Compound & Space group & Functional & Absorption of a small sphere in water (400 to 700 nm) [μm²/μm³] & Absorption of a small sphere in water (700 to 1350 nm) [μm²/μm³] \\
\hline
Ba$_{3}$PtAs$_{4}$ & Immm & r2SCAN+rVV10 & 8.3 & 3.1 \\
Li5Pd6Ge & Cmmm & r²SCAN & 22 & 4.3 \\
CaYZn$_{3}$ & Cmcm & r²SCAN & 40 & 5.2 \\
TaNi$_{4}$Cu & F-43m & r²SCAN & 13 & 3.3 \\